{"compound": "amorphous TiSi2O6", "system": "one HCl molecule, at one cell's bottleneck, in a ring of 3 Ti, 3 Si and 6 O atoms, centred 2.05 Å from the nearest atom of the undisturbed glass, closest contact H to O 2.16 Å, at the transition state", "method": "r²SCAN+rVV10", "remark": "a learned potential made the glass; for the intact gas, which may also react with the glass", "rigid-host harmonic ω_max of the guest [1/cm]": 2850, "harmonic vibrational frequency of the guest's 2nd highest mode with the glass atoms frozen [1/cm]": 510, "3rd highest guest harmonic frequency in the frozen-host approximation [1/cm]": 450, "4th highest harmonic frequency of the guest (host atoms fixed) [1/cm]": 260, "5th highest harmonic frequency of the guest (host atoms fixed) [1/cm]": 230}
{"compound": "glassy Nb2O5", "system": "one Kr atom, at one cell's lowest site, centred 2.92 Å from the nearest atom of the undisturbed glass, closest contact Kr to O 3.17 Å, at rest", "method": "r²SCAN+rVV10", "remark": "a learned potential made the glass; bonds of the glass change", "rigid-host harmonic ω_max of the guest [1/cm]": 80, "harmonic vibrational frequency of the guest's 2nd highest mode with the glass atoms frozen [1/cm]": 60, "3rd highest guest harmonic frequency in the frozen-host approximation [1/cm]": 50}